{"compound": "surface reaction BH3_ads → BH2_ads + H_ads on Ir(211) with 3.7 × 10¹⁴ cm⁻² of preadsorbed B", "system": "1.09 nm² cell", "method": "harmonic transition-state theory on r²SCAN+rVV10//rev-vdW-DF2", "remark": "the same calculation in rev-vdW-DF2 missed its lab check on clean surfaces' barriers; no saddle was found on the path", "log10 of the reaction probability per collision from the gas (300 °C)": 0.0}
{"compound": "dissociation of adsorbed H2O to adsorbed OH and H on Rh(211) with 1.7 preadsorbed acetylacetonate ligands per nm²", "system": "1.78 nm² cell, acac: acetylacetonate", "method": "harmonic transition-state theory on RPBE//rev-vdW-DF2", "remark": "any barrier to entering the layer is left out", "log10 of the reaction probability per collision from the gas (300 °C, if the layer doesn't block it)": -8.2}
{"compound": "*HCHO → *HCO + *H on (CH3)3CN*-precovered Mo(110), 2.9 (CH3)3CN* nm⁻²", "system": "1.75 nm² cell", "method": "harmonic transition-state theory on RPBE//rev-vdW-DF2", "remark": "any barrier to entering the layer is left out", "log10 of the reaction probability per collision from the gas (300 °C, if the layer doesn't block it)": 0.0}
{"compound": "*CH3OH → *CH2OH + *H on CO*-precovered Ru(10-15), 8.9 CO* nm⁻²", "system": "1.35 nm² cell", "method": "harmonic transition-state theory on optB88-vdW//rev-vdW-DF2", "remark": "the same calculation in rev-vdW-DF2 missed its lab check on clean surfaces' barriers; the barrier may be too high, as the path starts above the reactants' lowest state; the layer rearranges into a higher form than its reference, and a lower one may exist; the search may have missed a lower arrangement of the layer; any barrier to entering the layer is left out", "log10 of the reaction probability per collision from the gas (300 °C, if the layer doesn't block it)": -3.8}